DFT-LDA predicts that the (10-10) TaReSi surface [P-62m] (17.8 Å thick film) has a work function φ of 4.8 eV.
rMS-RPBEl gives the (110) La3AuGa2 surface [P4/mmm] (7.9 Å thick film) a work function φ of 2.9 eV.
HSE predicts that a (100) film of CaScTaIr2 (about 9 Å thick) has a work function φ of 3.4 eV.
Experimentally, Sn (β (white), I41/amd) has a work function of 4.42 eV (photoelectric). LDA+SOC gives the (0001) hcp Sn surface (21.3 Å thick film) a work function φ of 4.2 eV.
GGA-PBEsol gives the (10-10) MgZr3 surface [R-3m] (9.1 Å thick film) a work function φ of 3.7 eV.
r2SCAN+SOC gives the (001) alpha-Np surface (5.9 Å thick film) a work function φ of 2.9 eV.
GAM gives the (101) Ti4Pd4Au3 surface [I4/mmm] (9.9 Å thick film) a work function φ of 3.8 eV.
r²SCAN gives the (110) MnCo2Al surface [Fm-3m] (4.0 Å thick film) (remark: doubtful) a work function φ of 4.7 eV.
HSE gives the (100) surface of SrCo2GeP [I4mm] (5.7 Å film) a work function φ of 3.7 eV.
r²SCAN predicts that the (110) surface of Rh3CoGa4 [P4/mmm] (4.2 Å film) has a work function φ of 4.8 eV.
DFT-LDA predicts that the (010) WAs2 surface [Cmc21] (11.7 Å thick film) has a work function φ of 5.0 eV.
r2SCAN+rVV10 predicts that the (001) orthorhombic perovskite ScVO3 surface (10.0 Å thick film) (remark: doubtful) has a work function φ of 3.6 eV.
r²SCAN gives the (001) surface of MgPd2As [Cmcm] (10.8 Å film) a work function φ of 4.0 eV.
BLYP gives the (110) RuNi4 surface [I4/m] (11.9 Å thick film) a work function φ of 4.4 eV.
GGA-PBEsol gives the (110) surface of VNi2Al [P4/mmm] (5.6 Å film) a work function φ of 4.7 eV.
HSE predicts that the (100) HfCuSi2 surface [P4/nmm] (3.7 Å thick film) has a work function φ of 4.0 eV.
DFT-LDA gives the (110) surface of La2PdGa [P4/mmm] (12.9 Å film) a work function φ of 3.0 eV.
HISS gives the (100) surface of CaPdNiP2 [I-4m2] (6.0 Å film) (remark: doubtful) a work function φ of 3.9 eV.
r²SCAN gives the (100) SrRh2Ga2 surface [P4/nmm] (8.7 Å thick film) a work function φ of 3.7 eV.
r²SCAN predicts that the (100) BaGaSbF surface [P4/nmm] (7.2 Å thick film) (remark: doubtful) has a work function φ of 3.0 eV.
TM predicts that the (101) surface of RhCu2Al3 [P4/mmm] (11.4 Å film) has a work function φ of 4.4 eV.
GGA-PBEsol predicts that the (010) Sc5BiTe4 surface [Immm] (5.8 Å thick film) has a work function φ of 3.8 eV.
HSE12s+SOC gives the (11-20) SrSn2Ge2 surface [P-3m1] (9.6 Å thick film) a work function φ of 3.8 eV.
r²SCAN gives the (111) L12 Ni3Sn surface [Pm-3m] (8.5 Å thick film) a work function φ of 4.7 eV.